Si(SiH3)(SnH3)(OH)-H + HO2⁻ reaction (Si-H oxidation in water, cluster model of SiGeSn), stepwise oxidative pathway, 1 M etchant, 3 added explicit waters; ωB97M-V/SMD//B3LYP-D4 (remark: this method missed its lab check; probably too high, as this functional overestimates saddles with a long O-O bond); gas-phase electronic component of the free-energy barrier at 25 °C 60.5 kJ mol⁻¹; continuum solvation contribution to ΔG‡ at 25 °C 11.0 kJ mol⁻¹; zero-point correction to the Gibbs free energy barrier at 25 °C -6.4 kJ mol⁻¹; thermal enthalpy component of the free energy barrier at 25 °C -1.9 kJ mol⁻¹; entropic contribution (−TΔS‡) to the Gibbs free energy of activation at 25 °C 7.6 kJ mol⁻¹
wet-etch reaction in which aqueous HF2⁻ breaks the Si-Si bond of silicon modeled as a Si(SiH3)(OH)2-SiH3 cluster, 3 additional explicit H₂O, etchant at 1 mol L⁻¹, associative reaction path; ωB97M-V/SMD//B3LYP-D4 (remark: this method missed its lab check); gas-phase electronic component of the free-energy barrier at 25 °C -114.6 kJ mol⁻¹; continuum solvation contribution to ΔG‡ at 25 °C 95.6 kJ mol⁻¹; zero-point correction to the Gibbs free energy barrier at 25 °C 10.2 kJ mol⁻¹; thermal enthalpy component of the free energy barrier at 25 °C -1.9 kJ mol⁻¹; entropic contribution (−TΔS‡) to the Gibbs free energy of activation at 25 °C 57.6 kJ mol⁻¹
H3PO4-assisted hydrolysis of the Ge–Ge bond in the germanium cluster model Ge(GeH3)(OH)2-GeH3 in aqueous solution, 3 extra explicit H2O, [etchant] = 1 M, direct route, no adduct; ωB97M-V/SMD//B3LYP-D4 (remark: this method missed its lab check; ωB97M-V's barriers for Ge and SiGe are far above those from measured etch rates); gas-phase electronic component of the free-energy barrier at 25 °C 72.6 kJ mol⁻¹; continuum solvation contribution to ΔG‡ at 25 °C 21.2 kJ mol⁻¹; zero-point correction to the Gibbs free energy barrier at 25 °C -9.8 kJ mol⁻¹; thermal enthalpy component of the free energy barrier at 25 °C -3.1 kJ mol⁻¹; entropic contribution (−TΔS‡) to the Gibbs free energy of activation at 25 °C 62.1 kJ mol⁻¹
acid-mediated (H3O⁺) hydrolytic scission of the Si–O bond in aqueous Si(OH)3-OAl(OH)2(H2O) (a molecular model of aluminum silicate), 3 additional explicit H₂O, etchant at 1 mol L⁻¹, associative reaction path; ωB97M-V/SMD//B3LYP-D4 (remark: this method missed its lab check; the metal has fewer neighbors than in many solids, so may react far more easily than its film; the metal may hold too few waters; forms with a further bridge, which can be much lower, were left out); gas-phase electronic component of the free-energy barrier at 25 °C 95.9 kJ mol⁻¹; continuum solvation contribution to ΔG‡ at 25 °C -19.4 kJ mol⁻¹; zero-point correction to the Gibbs free energy barrier at 25 °C -5.8 kJ mol⁻¹; thermal enthalpy component of the free energy barrier at 25 °C -4.5 kJ mol⁻¹; entropic contribution (−TΔS‡) to the Gibbs free energy of activation at 25 °C 10.4 kJ mol⁻¹
Si-C hydrolysis step in acidic wet etching of low-k OSG (modeled by the Si(OH)2F-CH3 cluster) with aqueous H3O⁺, 3 additional explicit H₂O, etchant at 1 mol L⁻¹, associative reaction path; ωB97M-V/SMD//B3LYP-D4 (remark: this method missed its lab check; probably too high, as the hydronium must stay beside the bond); gas-phase electronic component of the free-energy barrier at 25 °C 122.2 kJ mol⁻¹; continuum solvation contribution to ΔG‡ at 25 °C 4.7 kJ mol⁻¹; zero-point correction to the Gibbs free energy barrier at 25 °C 7.0 kJ mol⁻¹; thermal enthalpy component of the free energy barrier at 25 °C -5.7 kJ mol⁻¹; entropic contribution (−TΔS‡) to the Gibbs free energy of activation at 25 °C 64.6 kJ mol⁻¹
the aqueous cleavage of the Ga-N bond of Ga(OH)2(H2O)-NHGa(OH)2(H2O) (a cluster model of GaN) by acetic acid, 3 further explicit waters, etchant at 1 mol/L, a path on which the metal first binds the new group; ωB97M-V/SMD//B3LYP-D4 (remark: this method missed its lab check; the metal has fewer neighbors than in many solids, so may react far more easily than its film; the metal may hold too few waters; ωB97M-V's barriers on metals are below measured ones; forms with a further bridge, which can be much lower, were left out); gas-phase electronic component of the free-energy barrier at 25 °C 36.1 kJ mol⁻¹; continuum solvation contribution to ΔG‡ at 25 °C 19.8 kJ mol⁻¹; zero-point correction to the Gibbs free energy barrier at 25 °C -8.9 kJ mol⁻¹; thermal enthalpy component of the free energy barrier at 25 °C -1.9 kJ mol⁻¹; entropic contribution (−TΔS‡) to the Gibbs free energy of activation at 25 °C 2.9 kJ mol⁻¹
Zn-O bond-breaking step in the etching of In, Ga, Zn or Sn oxide (e.g. IGZO or ITO, modeled by the Zn(OH)(H2O)2-OGa(OH)2(H2O) cluster) by aqueous OH⁻, explicit solvation by 3 extra waters, 1 molar etchant, hydrolytic mechanism; ωB97M-V/SMD//B3LYP-D4 (remark: this method missed its lab check; the metal has fewer neighbors than in many solids, so may react far more easily than its film; the metal may hold too few waters; ωB97M-V's barriers on metals are below measured ones; forms with a further bridge, which can be much lower, were left out); gas-phase electronic component of the free-energy barrier at 25 °C 48.9 kJ mol⁻¹; continuum solvation contribution to ΔG‡ at 25 °C -15.8 kJ mol⁻¹; zero-point correction to the Gibbs free energy barrier at 25 °C -5.5 kJ mol⁻¹; thermal enthalpy component of the free energy barrier at 25 °C -0.4 kJ mol⁻¹; entropic contribution (−TΔS‡) to the Gibbs free energy of activation at 25 °C 0.5 kJ mol⁻¹
Si–O bond cleavage in Si(OH)F2-OSiH3 (SiO2 cluster model) by OH⁻ and N(CH3)4⁺ in aqueous solution, with 3 extra water molecules treated explicitly, 1 mol L⁻¹ preassembled etchant, via an associative pathway; ωB97M-V/SMD//B3LYP-D4 (remark: this method missed its lab check); gas-phase electronic component of the free-energy barrier at 25 °C 109.2 kJ mol⁻¹; continuum solvation contribution to ΔG‡ at 25 °C -48.0 kJ mol⁻¹; zero-point correction to the Gibbs free energy barrier at 25 °C -4.6 kJ mol⁻¹; thermal enthalpy component of the free energy barrier at 25 °C -3.5 kJ mol⁻¹; entropic contribution (−TΔS‡) to the Gibbs free energy of activation at 25 °C 6.1 kJ mol⁻¹
the aqueous cleavage of the Si-O bond of Si(CH=CH2)(OH)2-OSiH3 (a cluster model of a low-k film or a silane's monolayer) by HF, 3 further explicit waters, etchant at 1 mol/L, associative path; ωB97M-V/SMD//B3LYP-D4 (remark: this method missed its lab check); gas-phase electronic component of the free-energy barrier at 25 °C 26.7 kJ mol⁻¹; continuum solvation contribution to ΔG‡ at 25 °C -33.2 kJ mol⁻¹; zero-point correction to the Gibbs free energy barrier at 25 °C 5.4 kJ mol⁻¹; thermal enthalpy component of the free energy barrier at 25 °C -3.0 kJ mol⁻¹; entropic contribution (−TΔS‡) to the Gibbs free energy of activation at 25 °C 57.5 kJ mol⁻¹
aqueous Si(OH)3-OPO(OH)2 + H3O⁺ reaction (acid hydrolysis of the Si–O bond, cluster model of phosphosilicate glass), 3 additional explicit H₂O, etchant at 1 mol L⁻¹, associative reaction path; ωB97M-V/SMD//B3LYP-D4 (remark: this method missed its lab check; probably too high, as the hydronium must stay beside the bond); gas-phase electronic component of the free-energy barrier at 25 °C -64.4 kJ mol⁻¹; continuum solvation contribution to ΔG‡ at 25 °C 44.2 kJ mol⁻¹; zero-point correction to the Gibbs free energy barrier at 25 °C 15.6 kJ mol⁻¹; thermal enthalpy component of the free energy barrier at 25 °C -9.6 kJ mol⁻¹; entropic contribution (−TΔS‡) to the Gibbs free energy of activation at 25 °C 73.4 kJ mol⁻¹
aqueous-phase Si–N bond scission by HF + H3O⁺ in the SiBN model cluster Si(NH2)3-NHBH2, with 3 extra water molecules treated explicitly, 1 mol L⁻¹ preassembled etchant, via an associative pathway; ωB97M-V/SMD//B3LYP-D4 (remark: this method missed its lab check; probably overstates the barrier, as another protonated group would leave first; ωB97M-V's Si-N barriers are far below those from measured etch rates); gas-phase electronic component of the free-energy barrier at 25 °C 150.8 kJ mol⁻¹; continuum solvation contribution to ΔG‡ at 25 °C -26.0 kJ mol⁻¹; zero-point correction to the Gibbs free energy barrier at 25 °C -9.5 kJ mol⁻¹; thermal enthalpy component of the free energy barrier at 25 °C -1.7 kJ mol⁻¹; entropic contribution (−TΔS‡) to the Gibbs free energy of activation at 25 °C 4.7 kJ mol⁻¹
silicon nitride wet-etch step in which aqueous H3O⁺ breaks the Si-N bond of the model cluster Si(NH2)3-NHSi(OH)3 by acid hydrolysis, 3 additional explicit H₂O, etchant at 1 mol L⁻¹, associative reaction path; ωB97M-V/SMD//B3LYP-D4 (remark: this method missed its lab check; probably overstates the barrier, as another protonated group would leave first; ωB97M-V's Si-N barriers are far below those from measured etch rates); gas-phase electronic component of the free-energy barrier at 25 °C 100.9 kJ mol⁻¹; continuum solvation contribution to ΔG‡ at 25 °C -23.5 kJ mol⁻¹; zero-point correction to the Gibbs free energy barrier at 25 °C -10.4 kJ mol⁻¹; thermal enthalpy component of the free energy barrier at 25 °C -3.7 kJ mol⁻¹; entropic contribution (−TΔS‡) to the Gibbs free energy of activation at 25 °C 6.9 kJ mol⁻¹